Calculated properties

r2SCAN meta-GGA gives Au4Hg3 in Immm a density of states within about 0.2 eV of the Fermi level of 0.291 states/eV per atom.

GGA-PBEsol predicts that Al2CoCu3Hf2 in P3m1 (uniaxial strain ∥ [11-20]: -1.6%) has a density of states within about 0.2 eV of the Fermi level of 0.526 states/eV per atom, an energy relative to the unstrained cell of 2.428 meV/atom and a uniaxial stress, positive in tension of -3.297 GPa.

HSE12s gives rock-salt GaP in Fm-3m a density of states within about 0.2 eV of the Fermi level of 0.435 states/eV per atom and a mean Fermi velocity of 9.408 10⁵ m/s.

OFR2 predicts that cobalt disilicide in C2/m has a density of states within about 0.2 eV of the Fermi level of 0.413 states/eV per atom and an energy relative to the I4/mcm structure of -25.71 meV/atom.